Computed values

Crystal & Space group & Functional & Bulk modulus [GPa] \\
\hline
ScMgAgIn & F-43m, no. 216 & r2SCAN & 72 \\
BaZnGaF7 & P21/c, no. 14 & r2SCAN & 67 \\
BaPr2NiO5 & Immm, no. 71 & r²SCAN+U & 128 \\
V2CP MAX phase & P63/mmc, no. 194 & r2SCAN & 238 \\
InSbBr6 & C2, no. 5 & r²SCAN+rVV10 & 14 \\
Sc9C2Bi3 & P-3m1, no. 164 & r2SCAN & 84 \\
Co3CrO8 & C2/m, no. 12 & r²SCAN+U+rVV10 & 80 \\
Cu3TiO4 & P21/c & r²SCAN+U & 146 \\
YbCu2Ge2 & I4/mmm, no. 139 & r2SCAN & 97 \\
InCrO3 & Pnma, no. 62 & r²SCAN+U & 213 \\
Sc4BiSbN & Cmcm, no. 63 & r2SCAN & 86 \\
Ca7Rh2Au2 & Imm2, no. 44 & r2SCAN & 44 \\